a CdSnP₂(112̄0) slab [P3m1, trigonal] (4.2 Å film) was studied in PET-OMAD-S (machine-learned potential), where its surface energy equals 0.47 J/m². As measured, Cd (phase not stated) has a mean surface energy of 0.675 J/m² (563 to 573 K). a hcp Cd(0001) slab (15.9 Å film) was studied in DFT-PBEsol, where its surface energy equals 0.35 J/m². Within DFT (LDA), a NiHgAl₄(112̄0) slab [R3̄m, rhombohedral] (8.3 Å film) (remark: doubtful: it includes the strain energy of another functional's geometry) is found to have a surface energy of 1.53 J/m². Within DFT-PBE, the (010) surface of CoNiGeSi [Pmn21] (10.5 Å film) (remark: doubtful: it includes the strain energy of another functional's geometry) is found to have a surface energy of 2.00 J/m². Within PET-OMAD-S (machine-learned potential), a MnP-type ZrTe(001) slab (10.5 Å film) is found to have a surface energy of 1.04 J/m². Within SevenNet-0 (machine-learned potential), a GdPd₂P₂(100) slab [I4/mmm, tetragonal] (8.2 Å film) is found to have a surface energy of 0.78 J/m². The (001) surface plane of lautite (CuAsS) (5.4 Å film) was studied in PET-MAD-S 1.6 (machine-learned potential), where its surface energy equals 1.03 J/m². a ZnSn₂O₅(001) slab [Cmcm, orthorhombic] (10.3 Å film) was studied in revTPSS (remark: doubtful: it includes the strain energy of another functional's geometry), where its surface energy equals 1.68 J/m². a beta-LiAsSe₂(010) slab (13.5 Å film) was studied in DFT-PBE (remark: doubtful: it includes the strain energy of another functional's geometry), where its surface energy equals 0.11 J/m². Within DFT-PBEsol, a LaRhSi₃(100) slab [I4mm, tetragonal] (8.5 Å film) is found to have a surface energy of 1.35 J/m². a PbS(101̄0) slab [P6₃mc, hexagonal] (10.7 Å film) was studied in DFT-PBE, where its surface energy equals 0.27 J/m². Within PET-OMat-S (machine-learned potential), an AgNiCuAl(110) slab [P4mm, tetragonal] (6.2 Å film) is found to have a surface energy of 1.29 J/m².